DFT results

Within hybrid DFT (HSE06), SrMg2Cu2 (I4/mmm) is found to have a lowest optical phonon at the zone centre (negative if imaginary) of 100.5 cm⁻¹. Within DFT-PBEsol, Ti<sub>3</sub>Mo<sub>2</sub>Si<sub>2</sub>C<sub>7</sub> (R3m, No. 160) (biaxially strained by -0.75% in the (0001) plane) is found to have a lowest optical phonon at the zone centre (negative if imaginary) of 30.66 cm⁻¹. wurtzite CdTe (biaxially strained by +1% in the (11-20) plane) was studied in Stillinger-Weber (force field), where its lowest optical phonon at the zone centre (negative if imaginary) equals 47.25 cm⁻¹. InAl<sub>2</sub>NAs<sub>2</sub> (P3m1, No. 156) was studied in DFT (LDA), where its lowest optical phonon at the zone centre (negative if imaginary) equals 53.61 cm⁻¹. Within vdW-DF-cx, Cd<sub>3</sub>GeI<sub>8</sub> (R-3m, No. 166) is found to have a lowest optical phonon at the zone centre (negative if imaginary) of 36.94 cm⁻¹. Within DFT-PBEsol, Pb2Ge3C (Cm) (at 6 GPa) is found to have a lowest optical phonon at the zone centre (negative if imaginary) of 25.18 cm⁻¹. CsAuF<sub>6</sub> (R-3m, No. 166) (biaxially strained by +1% in the (0001) plane) was studied in hybrid DFT (HSE06), where its lowest optical phonon at the zone centre (negative if imaginary) equals -27.08 cm⁻¹. Pt<sub>2</sub>ZnGa<sub>2</sub> (P-3m1, No. 164) was studied in DFT (r2SCAN), where its lowest optical phonon at the zone centre (negative if imaginary) equals 83.87 cm⁻¹. Within DFT (r2SCAN), HfIn<sub>2</sub>Zn (I-4m2, No. 119) is found to have a lowest optical phonon at the zone centre (negative if imaginary) of 52.20 cm⁻¹. Ti<sub>2</sub>RuSi<sub>2</sub> (Immm, No. 71) (+1.6% biaxial strain parallel to (001), zero out-of-plane strain) was studied in PET-OMat-S (machine-learned potential), where its lowest optical phonon at the zone centre (negative if imaginary) equals 131.5 cm⁻¹. YHfIr<sub>2</sub>Al (I-4m2, No. 119) was studied in MACE-MPA-0 (machine-learned potential), where its lowest optical phonon at the zone centre (negative if imaginary) equals 81.06 cm⁻¹. Sr<sub>3</sub>Sc<sub>2</sub>O<sub>5</sub>Te (P4/mmm, No. 123) was studied in N12, where its lowest optical phonon at the zone centre (negative if imaginary) equals -36.13 cm⁻¹, its mean electronic relative permittivity equals 5.229, its long-wavelength refractive index (mean over directions) equals 2.287 and its birefringence (extraordinary less ordinary index) equals -0.046. B6C (R-3m) was studied in HISS, where its lowest optical phonon at the zone centre (negative if imaginary) equals 454.6 cm⁻¹. CdAlSiN<sub>3</sub> (P2<sub>1</sub>, No. 4) (biaxially strained by +1.5% in the (100) plane) was studied in DFT-PBEsol, where its lowest optical phonon at the zone centre (negative if imaginary) equals 108.4 cm⁻¹. Te<sub>2</sub>Se (P6<sub>3</sub>mc, No. 186) was studied in r²SCAN+D3(BJ), where its lowest optical phonon at the zone centre (negative if imaginary) equals 20.07 cm⁻¹. Within PET-OMat-S (machine-learned potential), Rh<sub>2</sub>GaGe (Fm-3m, No. 225) (lattice parameters set to Co<sub>2</sub>GaGe values) is found to have a lowest optical phonon at the zone centre (negative if imaginary) of 206.5 cm⁻¹.